{"formula": "Co₃Pd₄Ni", "sg": "Pmm2", "case": "under uniaxial strain of -0.5% in the [010] direction", "xc": "HSE12s", "average DOS within approximately ±0.2 eV of the Fermi level [states/eV per atom]": 0.330, "spin polarization P close to the Fermi level [%]": -38.11, "maximum site-projected spin moment [Bohr magnetons]": 2.654}
{"formula": "FeAu₅", "sg": "Cmmm", "xc": "r2SCAN meta-GGA", "remark": "not the ground state", "average DOS within approximately ±0.2 eV of the Fermi level [states/eV per atom]": 0.462, "spin polarization P close to the Fermi level [%]": -43.95, "maximum site-projected spin moment [Bohr magnetons]": 3.324}
{"formula": "Cr₅Ir", "sg": "P4/mmm", "case": "under biaxial strain of -1.5% in the (001) plane", "xc": "r2SCAN meta-GGA", "remark": "doubtful", "average DOS within approximately ±0.2 eV of the Fermi level [states/eV per atom]": 0.597, "spin polarization P close to the Fermi level [%]": 49.06, "maximum site-projected spin moment [Bohr magnetons]": 1.956}
{"formula": "HfTiVS₆", "sg": "P3m1", "case": "with the lattice vectors of HfTiVSe₆", "xc": "r²SCAN+D3(BJ)", "average DOS within approximately ±0.2 eV of the Fermi level [states/eV per atom]": 0.313, "spin polarization P close to the Fermi level [%]": 91.82, "maximum site-projected spin moment [Bohr magnetons]": 1.369}
{"formula": "VMnAl₂", "sg": "P4/mmm", "case": "under biaxial strain of -3% in the (001) plane", "xc": "HSE06 hybrid DFT", "average DOS within approximately ±0.2 eV of the Fermi level [states/eV per atom]": 0.313, "spin polarization P close to the Fermi level [%]": -29.15, "maximum site-projected spin moment [Bohr magnetons]": 3.340}
{"formula": "RuPd5", "sg": "C2/m", "case": "-1.6% uniaxial strain along [100]", "xc": "r2SCAN meta-GGA", "average DOS within approximately ±0.2 eV of the Fermi level [states/eV per atom]": 1.516, "energy difference ΔE with respect to the unstrained lattice [meV per atom]": 2.499, "uniaxial stress (tension positive) [GPa]": -3.448}
{"formula": "Ca₄Ni₄AlCd", "sg": "Pmmm", "case": "with the lattice vectors of Ca₄Pt₄AlCd", "xc": "DFT (PBEsol)", "remark": "doubtful", "average DOS within approximately ±0.2 eV of the Fermi level [states/eV per atom]": 0.531}
{"formula": "SrRh₂S₆", "sg": "P3̄1m", "xc": "DFT (PBEsol)", "average DOS within approximately ±0.2 eV of the Fermi level [states/eV per atom]": 0.425}
{"formula": "CdAuSb", "sg": "P6₃mc", "xc": "DFT (PBEsol)", "average DOS within approximately ±0.2 eV of the Fermi level [states/eV per atom]": 0.362}
{"formula": "TiHf₅NiPt", "sg": "Pmm2", "xc": "DFT (PBEsol)", "average DOS within approximately ±0.2 eV of the Fermi level [states/eV per atom]": 1.163}
{"formula": "KSmSe2", "sg": "R-3m", "xc": "DFT (PBEsol)", "average DOS within approximately ±0.2 eV of the Fermi level [states/eV per atom]": 2.280, "mean Fermi velocity ⟨vF⟩ [10⁵ m/s]": 0.515, "spin polarization P close to the Fermi level [%]": 99.98, "maximum site-projected spin moment [Bohr magnetons]": 5.206}
{"formula": "Sc₂GeTe", "sg": "P3m1", "xc": "LAK", "average DOS within approximately ±0.2 eV of the Fermi level [states/eV per atom]": 0.439}